First-principles data

* h-BN (space group P6$_{3}$/mmc), N-site vacancy next to a Be-for-B substitution, at the measured lattice, charge -1, spin 1/2, about C2v symmetry, nucleus: B with 3 N at 1.43 to 1.44 Å, 2.47 Å from the atom with the most spin: r2SCAN on HSE06 geometries (remark: in a test radical the isotropic part was over 25% off the all-electron value) isotropic ¹¹B hyperfine coupling constant 7.94 MHz, ¹¹B anisotropic hyperfine constant b (A∥ = a + 2b) 3.45 MHz